DFT-PBEsol gives Sr2BiSbO6 [C2/m] (remark: doubtful) a hole mass (harmonic mean over directions) of 1.111 m_e.